DFT results

β-trisilicon tetranitride [P6_3/m, No. 176], interstitial Au atom (Au_{i}), ground-state configuration in each charge state by HSE06 (remark: the supercell may bias an open shell's anisotropy; not checked against measurements) -> lowest principal elastic dipole moment at charge 0 (positive sign: defect expands the lattice) 4.7 eV, intermediate eigenvalue of the elastic dipole tensor in charge state 0 (positive for lattice expansion) 10.0 eV, P1 in the 0 charge state (elastic dipole principal values ordered P1 ≥ P2 ≥ P3, positive for dilatation of the crystal) 10.0 eV
Sb-doped Si (Fd-3m, 7.7×10²⁰ cm⁻³, 1.56 at.% substitutional Sb), regularly spaced neutral dopants, constrained to the pristine r2SCAN cell by r²SCAN -> average relative change in lattice parameter for an unconstrained cell 0.247 %, relative change in lattice parameter per unit dopant concentration 3.19 Å³
Ga-Zn-O in the amorphous phase (Ga:Zn at. ratio 2:1), O atom (bonded to 2 Ga and 1 Zn; 2.42 Å from the defect) at an O vacancy holding one H (charge -1; as H on metal; the missing O was bonded to 2 Ga and 1 Zn; nearest metals Ga at 1.4 Å, Zn at 1.5 Å, Ga at 2.1 Å, Zn at 3.1 Å and Ga at 3.3 Å) by LAK on r2SCAN geometries (remark: such values missed their lab check; a learned potential made the glass; metals trap two of the electrons, and in HSE06 such forms are almost never as stable as charge +1) -> ¹⁷O quadrupole coupling C_Q (eQV_zz/h) 4.72 MHz
TiCl4* + SiCl3* → TiCl3* + SiCl4* step on the (111) surface of C54-phase TiSi2 with Si termination by rev-vdW-DF2 (remark: this method missed its lab check; further bonds break past the saddle) -> activation energy Ea (reference: reactants adsorbed separately) 1.04 eV
the reaction Rh(EtCp)(chd)* + O* → Rh(cyclo[C(CHCH3)CHCHCHCH])(chd)* + OH* on Rh(211), chd: 1,3-cyclohexadiene by optB88-vdW//rev-vdW-DF2 (remark: this method puts whole depositions too far uphill) -> reaction energy at infinite separation of the adsorbed species -1.48 eV
isolated neutral N–P atom pair, lowest electronic state found, positive when P carries the partial positive charge by scalar-relativistic r2SCAN -> dipole at 0.1 Å internuclear separation 4.07 D, dipole at 0.125 Å internuclear separation -1.40 D, dipole at 0.15 Å internuclear separation -2.42 D, dipole at 0.2 Å internuclear separation -2.81 D, dipole at 0.25 Å internuclear separation -2.96 D, dipole at 0.3 Å internuclear separation -3.24 D
Ga2O3 (amorphous), Ga atom (bonded to 5 O; 2.70 Å from the defect) at an O vacancy (charge +2; the missing O was bonded to 3 Ga; nearest metals Ga at 2.0 Å, Ga at 2.1 Å, Ga at 2.7 Å, Ga at 3.0 Å and Ga at 3.0 Å) by LAK on r2SCAN geometries (remark: such values missed their lab check; a learned potential made the glass) -> C_Q (e²qQ/h) of ⁷¹Ga -26.8 MHz
3C-carborundum, vanadium replacing C by DD-RSH-CAM (remark: this method missed its lab check on levels) -> PL FWHM (300 K, hole capture, initial charge +1) 0.43 eV
the reaction CH2OH* → HCHO* + H* on Ni-terminated δ-Ni2Si(100) (axes b < a < c) by harmonic transition-state theory on r2SCAN+rVV10//rev-vdW-DF2 (remark: the same calculation in rev-vdW-DF2 missed its lab check on barriers) -> log10(kf/s⁻¹) at 200 °C 6.2, log10(kf/s⁻¹) at 300 °C 7.5, log10(kf/s⁻¹) at 400 °C 8.3, common logarithm of the rate constant of the back reaction in s⁻¹ per site, at 300 °C and unit coverages 5.3
Yb-doped m-Hf0.5Zr0.5O2 (P21/c), 12.5 cat% Yb, with 3.12% compensating O vacancies, fully relaxed, single Hf14Zr14Yb4O62 SQS by r²SCAN (remark: not checked against measurements) -> orientationally averaged ε∞ 4.53
reorganized form of the bare monoclinic HfO2 (001) facet after HBr adsorption to a coverage of 11.4 nm⁻², 1.05 nm² slab cell by r2SCAN+rVV10 (remark: a rebuilt layer, which a real surface needn't reach) -> back-bond scission count per cell 10
(110) surface of molybdenum with a 2×1 superstructure of oxygen in threefold hollows at half-monolayer coverage, Cl atom (bonded to Ta, and to 2 Mo of the surface; one of 2 alike) of intact adsorbed TaCl5, adsorption density 0.89 nm⁻² by PBEsol ΔSCF on r2SCAN+rVV10 geometries (remark: not checked against measurements; at best metastable, as a reacted form is lower) -> Cl 2p3/2 BE shift (adsorbate-free surface's work function added, ref. Ta-bound Cl in TaCl5 gas, 2.32 Å from its non-H neighbor) -1.48 eV
Ge [Fd-3m], perfect 60° dislocation, Burgers vector 1/2⟨110⟩, line along ⟨110⟩, glide plane (111), core structure: shuffle set, reconstructed, split or spread over 6 Å, dipole array with cores 18 Å apart by HSE06 on r2SCAN geometries (remark: not checked against measurements; the cell has little or no gap, so it may not be converged; a split core, whose energy depends on the cell; an electronic state is unsure) -> total dislocation energy per unit length, core plus elastic 1.002 eV/Å
diamond cubic Si [Fd-3m], Al on Si's site next to Se on Si's site, charge +1, atom: Si with 3 Si at 2.35 to 2.36 Å and 1 Se at 2.48 Å, 2.5 Å from the defect by PBEsol ΔSCF on r2SCAN geometries (remark: such values missed their lab check; one k-point can split like atoms by about 0.3 eV; the frozen core may make Si's shifts 10 to 20% too large; less sure, as charge may have moved towards the hole) -> Si 2p core-level shift relative to the perfect crystal 1.04 eV
parallel-plate capacitor of wurtzite-type GaN(0001) with both Al(111) plates grounded, 8 cation planes thick, fcc Al strained to fit the film, single domain, at the interface that the polarization points away from by r2SCAN+rVV10 (remark: not checked against measurements; an electrode reconstructed; an interface reacted) -> interfacial separation (outermost film cations to first electrode plane) 3.15 Å, out-of-plane buckling of the electrode's atomic layer adjacent to the film 2.45 Å, area-normalized Bader charge of the adjacent half-electrode 31.44 e/nm², average net Bader charge of the outermost N in the film -2.41 e, maximum protrusion of film nitrogen beyond the film's outermost cations 3.89 Å
zinc(II) oxide, Li-vacancy pair (Li_{Zn}–v_{Zn}), charge -2, spin 1/2, about C1 symmetry, nucleus: O with 2 Zn at 1.97 Å and 1 Li at 1.98 Å, with the most spin by HSE06 -> ¹⁷O Fermi contact term -52.5 MHz, axial component of the ¹⁷O hyperfine tensor, (A∥ − A_iso)/2 -133 MHz, CQ(¹⁷O) -14.6 MHz, quadrupole asymmetry parameter 0.25, net spin within the atom's Voronoi cell 0.914 electrons, Ns↑ − Ns↓ in the atom's PAW sphere 0.013 electrons
removal of a neutral H2O fragment from BCl3(OH2)⁺ in vacuum to leave BCl3⁺ by ωB97M-V//ωB97X-D3(BJ) (remark: not checked against measurements) -> energy change on dissociation at 0 K 1.43 eV
a-InGaZnO4 (cooling rate 270 K/ps), metal atom (of those within 4 Å) whose 1s level changes most at interstitial H (charge +1) by r2SCAN ΔSCF (remark: not checked against measurements; a learned potential made the glass; without the cell's charged background, about 0.2 eV higher per unit of positive charge; some sites include a lasting rearrangement of the glass) -> lowest In 3d binding energy shift among 8 In sites with respect to the In average in the defect-free film -0.03 eV, XPS binding-energy shift of In 3d from the indium average in the defect-free film (highest value among 8 sites where the probed atom is In) 0.75 eV, average In 3d chemical shift for indium bonded to 5 O (3 sites, relative to the mean indium binding energy in the defect-free film) 0.42 eV, average In 3d chemical shift for indium bonded to 6 O (4 sites, relative to the mean indium binding energy in the defect-free film) 0.10 eV, Zn 2p BE shift vs. the defect-free film's Zn mean (average of 12 Zn sites) 0.43 eV, lowest Zn 2p binding energy shift among 12 Zn sites with respect to the Zn average in the defect-free film -0.06 eV
an isolated pair of neutral Sc and Rh atoms, lowest electronic state found, spin-unrestricted by scalar-relativistic r2SCAN -> 2M_S at R = 1.4 Å 0.00, 2M_S at R = 1.5 Å 0.00, 2M_S at R = 1.6 Å 0.00, 2M_S at R = 1.8 Å 0.00
V5SiB2 [I4/mcm], r2SCAN structure by r2SCAN + Boltzmann transport with a constant relaxation time (remark: this method missed its lab check on Hall coefficients for a constant mean free path) -> normal Hall coefficient at 295 K (low field along a, negative for n-type conduction) 4.19 ×10⁻¹⁰ m³/C, initial slope dρ_H/dB of the ordinary Hall resistivity at 295 K for B ∥ c (negative if electron-like) 7.84 ×10⁻¹⁰ m³/C, ordinary Hall coefficient R0 in the weak-field limit at 295 K, averaged over directions (negative for electron-like carriers) 5.41 ×10⁻¹⁰ m³/C
the gas-phase dissociative electron attachment e⁻ + SiF(OMe)3 → SiF(OMe)2 + OCH3⁻ by PBE0-D3(BJ)//ωB97X-D3(BJ) (remark: not checked against measurements) -> thermodynamic threshold (T = 0 K) 3.65 eV
a-Si2N2O slab carrying 1.7 NH2, 3.4 OH and 3.4 NH per nm² of surface, etch step (*NH)2(*O)SiF + HF(g) + H2O(g) → (*NH)2SiF2 + *OH + H2O(g) (HF breaking the Si-O back bond, with H2O as the proton's relay), site: Si, initial bonds (Å): F 1.59, O 1.64, N 1.69, N 1.71, bond broken: 1.64 Å, cell area: 1.18 nm² by RPBE//r2SCAN+rVV10 (remark: not checked against measurements; one patch of a glass that a learned potential made; one site of one small amorphous model; the surface is metastable, as it has a lower form) -> ΔE_ads of the co-adsorbed reactant pair (negative if favorable) -0.41 eV
an isolated pair of neutral B and Cd atoms, lowest electronic state found, head-on collision, by centre-of-mass energy by scalar-relativistic Hartree-Fock (remark: not checked against measurements) -> distance of closest approach r0 at E = 1 eV 1.934 Å, distance of closest approach r0 at E = 3 eV 1.696 Å, distance of closest approach r0 at E = 10 eV 1.374 Å, distance of closest approach r0 at E = 30 eV 1.085 Å, distance of closest approach r0 at E = 100 eV 0.814 Å, distance of closest approach r0 at E = 300 eV 0.606 Å
gaseous SnH3, name: tin trihydride by binary-encounter-Bethe (BEB) theory on Hartree-Fock orbitals with an ωB97M-V threshold (remark: not checked against measurements) -> k_ion (Maxwellian electrons, kBT = 2 eV) 3.9e-16 m³/s, k_ion (Maxwellian electrons, kBT = 3 eV) 2.4e-15 m³/s, k_ion (Maxwellian electrons, kBT = 5 eV) 1.3e-14 m³/s, k_ion (Maxwellian electrons, kBT = 10 eV) 5.3e-14 m³/s
gas-phase ion-pair formation e⁻ + AlMe(NMe2)2 → AlMe(NMe2)⁺ + NMe2⁻ + e⁻ by B2GP-PLYP-D3(BJ)//ωB97X-D3(BJ) (remark: not checked against measurements) -> thermodynamic threshold (T = 0 K) 9.65 eV
Pt(PF3)4* → Pt(PF3)3* + PF3* step on the Si-terminated PtSi(011) surface, indexed with b < a < c by RPBE//rev-vdW-DF2 (remark: DFT didn't follow the whole path) -> transition-state energy relative to the gas-phase reactant 1.40 eV
V_O with 2 N substituting for 2 adjacent O, near the amorphous SiO2/amorphous InGaZnO4 interface, 1.2 angstroms inside the InGaZnO4 (amorphous) from interface 2 by TASK (remark: one site in one model; a metastable level in HSE06; the glass itself may hold the carrier; the same calculation in HSE06 missed its lab check) -> (-1/-2) charge transition level above the VBM of amorphous InGaZnO4 1.54 eV
monoclinic zirconium oxide, N-H pair (N_{O}–H_{i}), charge state -1, total spin 1/2, O site with CN = 3 (avg. O–Zr 2.09 Å), point group ≈ C1 by r2SCAN on HSE06 geometries (remark: this charge is never the stable one) -> total spin-up minus spin-down population of the H atoms 0.01 electrons, total spin-up minus spin-down population of the N atoms 0.00 electrons, total spin-up minus spin-down population of the O atoms 0.29 electrons, total spin-up minus spin-down population of the Zr atoms 0.70 electrons
unsaturated Si bond (backing atoms Ge, Ge, Si) in the vicinity of the boundary between HfO2/SiO2 and Si0.75Ge0.25(001) constrained to the Si in-plane lattice parameter, 0.6 Å into the Si0.75Ge0.25 from interface 4, the lower (001) face of Si0.75Ge0.25 against SiO2, total charge 0, reaction: Si-H → bare Si + H in a nearby bond by r²SCAN (remark: one path at one site in one model; only H's modes are counted; the same calculation in HSE06 missed its lab check) -> change in forward barrier height due to zero-point energy, for hydrogen -0.068 eV, zero-point energy of the transition state minus that of the reactant state, with deuterium -0.048 eV, zero-point contribution to the barrier of the back reaction with hydrogen -0.076 eV, ZPE(transition state) − ZPE(final state) for deuterium -0.054 eV, ZPE correction to the reaction energy (H) 0.008 eV, zero-point energy correction to the reaction energy, with deuterium 0.006 eV
methylated amorphous SiO2 with 2.8 Si-CH3/nm² and 1.4 OH/nm² (model of SiOCH), GeH4 adsorbed, in-plane cell area 1.45 nm² by ωB97M-V//r2SCAN+rVV10 (remark: not checked against measurements; one patch of a glass that a learned potential made; the slab may have a lower form) -> adsorption energy of the intact molecule, negative when bound -0.33 eV
one Cs atom on free-standing monolayer 1H-WS2 with one S vacancy in the upper face, where it lands from below by r2SCAN+rVV10 -> QB(Cs) 0.91 e, Hirshfeld atomic spin moment, Cs 0.00 μB, total spin moment M_tot 1 μB, d_min(Cs–S) 3.38 Å
clean (111) surface of copper, reaction [C4H9S]* + HfI4 → I* + [C4H9S]HfI3 at a full inhibitor layer of butanethiol (bound by BuSH → C4H9S* + ½ H2; 6.1 per nm²), less one molecule per cell,, surface cell area 1.48 nm², p = 10 Pa by transition-state theory on optB88-vdW//r2SCAN+rVV10 (remark: not checked against measurements; from a constrained structure, not a true saddle; with estimated vibrations) -> activation energy of the reaction from the adsorbed state, from the local Arrhenius slope at 250 °C 1.74 eV, decadic logarithm of the rate coefficient in s⁻¹ for reaction out of the adsorbed state at 250 °C -3.0, log10 of the reaction probability at 250 °C -13.9